First-principles data

compound & symmetry & case & theory & remark & result \\
\hline
monoclinic HfO2 & P21/c & Ti on Hf's site next to a vacancy of O, charge +2, on the O site with 3 Hf at 2.04 to 2.14 Å, atom: Hf with 6 O at 2.03 to 2.20 Å, 2.3 Å from the defect & r2SCAN meta-GGA & - & Bader charge of Hf (ground state) 2.62 e; change in the Bader charge of Hf (from the perfect crystal) -0.03 e \\
β-Si$_3$N$_4$(0001) (6.0 NH$_2$/nm², 6.0 NH/nm²) & - & Hf atom (in Cl2H3HfN2; bonded to 2 N and 2 Cl, and to 4 N of the surface) of the adsorbed product of the step N-HfCl3* + N2H4 → N-HfCl2(NHNH2)* + HCl (earlier: HfCl4 binds at N-H and loses Cl as HCl), surface coverage 0.67 nm⁻² & r²SCAN on r²SCAN+rVV10 geometries & the product may have lower forms & Bader charge of Hf (ground state) 2.44 e; Bader charge of Hf (with the core hole, counting its charge) 2.43 e; adsorbate's gain of Bader electrons with the core hole (which overstates the charge transfer) 0.54 \\
metal–insulator–metal stack of o-Hf$_{0.5}$Zr$_{0.5}$O$_2$ with W(001) as both electrodes & - & Hf atom (bonded to 7 O at 2.05 to 2.41 Å; 5.4 Å into the orthorhombic Hf0.5Zr0.5O2 from the electrode's outer plane that the polarization points away from) in a stack & r2SCAN meta-GGA & one small model of the interface & Bader charge of Hf (ground state) 2.74 e \\
Al & Fm-3m & Hf on Al's site at the intrinsic stacking fault on (111) & r²SCAN (VASP) & - & Bader charge of Hf (on the site nearest the fault plane) 0.7 e; shortest Hf-Al distance (on the site nearest the fault plane) 2.841 Å; displacement of Hf off its site (on the site nearest the fault plane) 0.09 Å; Bader charge of Hf (far from the fault) 0.6 e; shortest Hf-Al distance (far from the fault) 2.855 Å; displacement of Hf off its site (far from the fault) 0.00 Å \\
bare Ru(0001) surface & - & Hf atom (bonded to 4 I, and to 3 Ru of the surface) of intact adsorbed HfI4, surface coverage 0.99 nm⁻² & r²SCAN on r²SCAN+rVV10 geometries & partly dissociated, with a bond stretched by over 18% & Bader charge of Hf (ground state) 1.48 e; Bader charge of Hf (with the core hole, counting its charge) 1.07 e; adsorbate's gain of Bader electrons with the core hole (which overstates the charge transfer) 1.24 \\
monoclinic HfO2(010) between TiN(001) electrodes & - & Hf atom (bonded to 5 O at 1.95 to 2.41 Å and 1 N at 2.19 Å; 3.2 Å from the defect's centre; 2.3 Å into the monoclinic HfO2(010) from the electrode's outer plane) at an O vacancy (4.2 Å into the monoclinic HfO2(010) from the electrode's outer plane) in a stack & r2SCAN meta-GGA & one small model of the interface; the stack has a lower, rebuilt form; atoms move off their sites & Bader charge of Hf (ground state) 2.61 e; gain of electrons on the atom with a core hole (in the bands within about 1 eV of the Fermi level) 0.49 \\
bare Mo(110) surface & - & Hf atom (bonded to 4 N, and to Mo of the surface) of intact adsorbed Hf(NMe2)4, surface coverage 0.89 nm⁻² & r²SCAN on r²SCAN+rVV10 geometries & - & Bader charge of Hf (ground state) 2.12 e; Bader charge of Hf (with the core hole, counting its charge) 1.81 e; adsorbate's gain of Bader electrons with the core hole (which overstates the charge transfer) 1.08 \\
ordered Hf$_{0.5}$Zr$_{0.5}$O$_2$ & Pc & (Al$_{\mathrm{Zr}}$ + F$_{\mathrm{O}}$) complex, polar orthorhombic phase, Hf and Zr in alternate (001) planes, charge 0, on the O site with 2 Zr at 2.04 to 2.16 Å and 1 Hf at 2.13 Å, atom: Hf with 6 O at 2.01 to 2.19 Å and 1 F at 2.39 Å, 2.4 Å from the defect & r2SCAN meta-GGA & - & Bader charge of Hf (ground state) 2.66 e; change in the Bader charge of Hf (from the perfect crystal) 0.00 e \\